Simulation summary

With HISS, we obtain for Ca2ZnGa6(110) surface [C2/m] (10.1 Å thick) (remark: doubtful: it includes the strain energy of another functional's geometry) an E_surf of 0.82 J/m². Calculations on the (010) surface of monoclinic Cu2SiS3 [Cc] (5.5 Å film) with MACE-MPA-0 (machine-learned potential) yield an E_surf of 0.34 J/m². Calculations on the (110) surface of Ba5Ag [P4/mmm] (11.7 Å film) with r²SCAN+SOC (remark: doubtful: it includes the strain energy of another functional's geometry) yield an E_surf of 0.33 J/m². With DFT (r2SCAN), we obtain for the (010) surface of Mg3IrCu [Cmcm] (16.4 Å film) an E_surf of 0.58 J/m². Calculations on SrAs2O6(10-11) surface [P63/mcm] (5.9 Å thick) with hybrid DFT (HSE06) yield an E_surf of 0.76 J/m². With DFT (PBEsol), we obtain for BaTeSe(010) surface [Imm2] (11.0 Å thick) an E_surf of 0.40 J/m². Calculations on Cr4N(110) surface [Fdd2] (9.4 Å thick) with GAM (remark: doubtful: it includes the strain energy of another functional's geometry) yield an E_surf of 3.07 J/m². Calculations on KTlCl2(110) surface [Fm-3m] (8.0 Å thick) with PET-OMat-S (machine-learned potential) yield an E_surf of 0.14 J/m². Calculations on InGaAlSb3(010) surface [Amm2] (8.7 Å thick) with hybrid DFT (HSE06) (remark: doubtful: it includes the strain energy of another functional's geometry) yield an E_surf of 0.40 J/m². Calculations on the (110) surface of Sc2PdAg [Fm-3m] (7.0 Å film) with AM05 yield an E_surf of 1.37 J/m². Calculations on Ta2Mo3(110) surface [P4/mmm] (4.5 Å thick) with DFT (LDA) (remark: doubtful: it includes the strain energy of another functional's geometry) yield an E_surf of 3.30 J/m². With DFT (PBEsol), we obtain for Ca2Rh(101) surface [I4/mcm] (4.6 Å thick) an E_surf of 0.74 J/m².